Sb2TeSe2 [R-3m]
functional: vdW-DF-cx
density: 6.23 g/cm³
energy above competing phases: 35 meV/atom

Pd2CaBaO5 [P-1]
functional: r²SCAN
density: 5.57 g/cm³
energy above competing phases: 101 meV/atom
cohesive energy: 4.65 eV/atom

Ba3O4 [Pnnm]
functional: r²SCAN
density: 5.78 g/cm³
energy above competing phases: 14 meV/atom
cohesive energy: 4.95 eV/atom

Ag2Cu2O2(SeO3) [P-1]
functional: r2SCAN+rVV10
density: 6.27 g/cm³
energy above competing phases: 53 meV/atom
cohesive energy: 3.78 eV/atom

IrMnLa2N4 [P4/mmm]
functional: r²SCAN
density: 8.66 g/cm³
energy above competing phases: 79 meV/atom
cohesive energy: 5.61 eV/atom
states at Fermi level: 0.41 per eV per atom

GeWO5 [P4/n]
functional: r2SCAN+rVV10
density: 6.71 g/cm³
energy above competing phases: 55 meV/atom
cohesive energy: 5.91 eV/atom

MnLiO2 [I41/a]
functional: r2SCAN+U
density: 4.24 g/cm³
energy above competing phases: 37 meV/atom
experimental value: MnLiO2 (orthorhombic, Pmmn): density = 4.2 g/cm³

InY2Ge2 [P4/mbm]
functional: r²SCAN
density: 6.38 g/cm³
energy above competing phases: -2 meV/atom
cohesive energy: 4.49 eV/atom
states at Fermi level: 0.45 per eV per atom

GeSeS3 [I-42m]
functional: r2SCAN+rVV10
density: 3.03 g/cm³
energy above competing phases: 68 meV/atom
cohesive energy: 3.37 eV/atom

Zr3ScN5 [P63/mmc]
functional: r²SCAN
density: 4.99 g/cm³
energy above competing phases: 256 meV/atom
cohesive energy: 6.64 eV/atom

Pt2Co4Ba [P-3]
functional: r²SCAN
density: 10.42 g/cm³
energy above competing phases: 42 meV/atom
cohesive energy: 4.94 eV/atom
states at Fermi level: 0.46 per eV per atom

CuBe4O5 [P42/mmc]
functional: r2SCAN+U
density: 3.94 g/cm³
energy above competing phases: 23 meV/atom

PbMgCa [P4/nmm]
functional: r²SCAN
density: 5.35 g/cm³
energy above competing phases: 17 meV/atom
cohesive energy: 2.77 eV/atom
states at Fermi level: 0.05 per eV per atom

AlHgSc [P63/mmc]
functional: r²SCAN
density: 7.69 g/cm³
cohesive energy: 3.12 eV/atom
states at Fermi level: 0.48 per eV per atom

Mg6As [P21/m]
functional: r²SCAN
density: 2.31 g/cm³
energy above competing phases: 52 meV/atom
cohesive energy: 2.11 eV/atom
states at Fermi level: 0.28 per eV per atom

ordered Sn0.75Si0.25 [I-42d]
functional: r²SCAN
density: 5.16 g/cm³
energy above competing phases: 88 meV/atom
cohesive energy: 3.52 eV/atom

Ta4N [I4/mmm]
functional: r²SCAN
density: 15.92 g/cm³
energy above competing phases: 49 meV/atom
cohesive energy: 7.90 eV/atom
states at Fermi level: 0.37 per eV per atom

AlMoO3(PO4) [P21]
functional: r2SCAN+rVV10
density: 3.24 g/cm³
energy above competing phases: 69 meV/atom
cohesive energy: 5.83 eV/atom

Ge3MoO6 [Pmn21]
functional: r2SCAN+U
density: 6.25 g/cm³
energy above competing phases: 104 meV/atom
states at Fermi level: 0.09 per eV per atom

Rh5Co3 [P63/mmc]
functional: r²SCAN
density: 11.12 g/cm³
energy above competing phases: 39 meV/atom
cohesive energy: 5.15 eV/atom
states at Fermi level: 0.83 per eV per atom

FeCaLiN2 [P3m1]
functional: r²SCAN
density: 3.81 g/cm³
energy above competing phases: 61 meV/atom
cohesive energy: 4.23 eV/atom

MnP-type RhSb, NM calculation
functional: r2SCAN+rVV10
density: 10.13 g/cm³
cohesive energy: 4.84 eV/atom
states at Fermi level: 0.36 per eV per atom
experimental value: RhSb (Pnma): density = 10.27 g/cm³ (X-ray density)

CaGeO3 wollastonite [P-1]
functional: r²SCAN
density: 3.69 g/cm³
energy above competing phases: 12 meV/atom
cohesive energy: 5.42 eV/atom
experimental value: density = 3.75 g/cm³ (wollastonite type)

Sr6Ge [P21/m]
functional: r²SCAN
density: 3.02 g/cm³
cohesive energy: 2.35 eV/atom
states at Fermi level: 0.18 per eV per atom